{"formula": "MgTa₄Pt₅", "sg": "#123", "xc": "r2SCAN meta-GGA", "volume [Å³/atom]": 16.0}